Simulation summary

Formula; Space group; Theory; Result
HfTiSnSiO8; Pmmm; DFT-PBEsol; V/N 10.9 Å³/atom
Sn2LaNbO6; Fm-3m; SevenNet-l3i5 (machine-learned potential); enthalpy of formation -1.95 eV atom⁻¹